Simulation summary

In<sub>5</sub>GaAs<sub>3</sub>PSb<sub>2</sub> in P1, -1.2% biaxial strain in the (010) plane by HSE → calculated band gap 0.36 eV